Computed values

With MACE-MPA-0+D3(BJ) (machine-learned potential), we obtain for Ti₂SiGeN₄O₂ (P1, #1) a mean atomic volume of 14.7 Å³ per atom.